{"formula": "Zr₃YC₂S₂", "sg": "P3m1, No. 156", "case": "P incorporated on the C sublattice (P_C) (next to 6 Zr), 1 in every 8 substituted", "xc": "GGA-PBEsol", "substitutional energy [eV]": -0.34}
{"formula": "SnSiGe2", "sg": "Pmc21", "case": "In substituting for Sn (site 2 of 2), 1 in 8", "xc": "r²SCAN", "remark": "doubtful", "substitutional energy [eV]": 0.22}
{"formula": "ordered Ag₂Te₀.₅Se₂.₅", "sg": "I4/m, No. 87", "case": "Cl incorporated on the Se sublattice (Cl_Se) (next to 5 Ag and 1 Te), 1 in every 15 substituted", "xc": "GGA-PBEsol", "substitutional energy [eV]": -0.64}
{"formula": "Bi₃AgO₄Br₂", "sg": "Amm2, No. 38", "case": "Sn incorporated on the Bi sublattice (Sn_Bi) (site 2 of 3), 1 in every 9 substituted", "xc": "GGA-PBEsol", "remark": "doubtful: it relaxed to a cell whose proportions differ from the given one's by over 8%", "substitutional energy [eV]": 0.51}
{"formula": "Zn₂CdBe₃Te₆", "sg": "P3m1, No. 156", "case": "Br incorporated on the Te sublattice (Br_Te) (site 2 of 6), 1 in every 24 substituted", "xc": "r2SCAN+rVV10", "remark": "doubtful: it includes the strain energy of another functional's geometry", "substitutional energy [eV]": 1.00}
{"formula": "Bi₂Ba₂O₂Se₃", "sg": "C2/m, No. 12", "case": "Ge incorporated on the Bi sublattice (Ge_Bi), 1 in every 6 substituted", "xc": "SevenNet-l3i5 (machine-learned potential)", "substitutional energy [eV]": 0.08}
{"formula": "Ti₂WZr₂C₅", "sg": "R3̄m, No. 166", "case": "B incorporated on the C sublattice (B_C) (next to 6 Ti), 1 in every 20 substituted", "xc": "GGA-PBEsol", "substitutional energy [eV]": 0.92}
{"formula": "Hf2Rh", "sg": "Fd-3m", "case": "Nb substituting for Hf (6-fold site), 1 in 16", "xc": "GGA-PBEsol", "substitutional energy [eV]": 0.66}
{"formula": "HfCuScS₄", "sg": "Imma, No. 74", "case": "P incorporated on the S sublattice (P_S) (next to 1 Cu, 1 Hf and 2 Sc), 1 in every 16 substituted", "xc": "PET-OMat-S (machine-learned potential)", "substitutional energy [eV]": 2.24}
{"formula": "InIrGd", "sg": "P31m, No. 157", "case": "Pt incorporated on the Ir sublattice (Pt_Ir) (next to 6 Gd and 3 In), 1 in every 9 substituted", "xc": "HSE06", "substitutional energy [eV]": -1.10}
{"formula": "Pt2In3", "sg": "P-3m1", "case": "Pb substituting for In (6-fold site), 1 in 18", "xc": "rev-vdW-DF2", "remark": "doubtful: it includes the strain energy of another functional's geometry", "substitutional energy [eV]": 1.27}
{"formula": "Au5Sn", "sg": "R32", "case": "Co substituting for Sn, 1 in 4", "xc": "SevenNet-0 (machine-learned potential)", "substitutional energy [eV]": 1.37}
{"formula": "NiTaSi", "sg": "R3̄m, No. 166", "case": "Al incorporated on the Si sublattice (Al_Si), 1 in every 8 substituted", "xc": "rev-vdW-DF2", "remark": "doubtful: it includes the strain energy of another functional's geometry", "substitutional energy [eV]": 0.00}
{"formula": "Sn₃Si₃CGe₅", "sg": "Cm, No. 8", "case": "Bi incorporated on the Ge sublattice (Bi_Ge) (site 1 of 5), 1 in every 15 substituted", "xc": "LDA", "remark": "doubtful: it includes the strain energy of another functional's geometry", "substitutional energy [eV]": 1.35}
{"formula": "Al₅PtCo₂Ir₂", "sg": "P1̄, No. 2", "case": "Ga incorporated on the Al sublattice (Ga_Al) (next to 6 Al, 3 Co, 4 Ir and 1 Pt), 1 in every 15 substituted", "xc": "GGA-PBEsol", "substitutional energy [eV]": 0.85}
{"formula": "Ag₃AsS₄", "sg": "Pmn2₁, No. 31", "case": "vanadium incorporated on the Ag sublattice (site 2 of 2), 1 in every 12 substituted", "xc": "HSE06", "remark": "doubtful: it includes the strain energy of another functional's geometry", "substitutional energy [eV]": -0.86}